First-principles data

| compound | case | functional | interatomic distance R(Hf-Cl) for the bond cleaved during the reaction [Å] | MBO(Hf–Cl) for the bond broken during the reaction | interatomic distance R(H-O) for the bond cleaved during the reaction [Å] | MBO(H–O) for the bond broken during the reaction | Hf-O bond distance (bond that forms during the reaction) [Å] | Hf-O Mayer bond order (bond formed by the reaction) |
|---|---|---|---|---|---|---|---|---|
| pre-reaction adduct for gas-phase formation of Hf(OSiH₃)Cl₃ and HCl from HfCl₄ and SiH₃OH | singlet; second reactant: a molecular model of a lone silanol, in its smallest model; surface modeled: silica | ωB97X-D3(BJ) | 2.37 | 1.01 | 0.97 | 0.91 | 2.30 | 0.33 |